Simulation summary

PBEsol run on Ba4Te3O (Pm-3m) (remark: doubtful: the cell and its end members may not have kept one structure) finished: enthalpy of mixing ΔH_mix from the Fm-3m end members BaO and BaTe = 320.0 meV/atom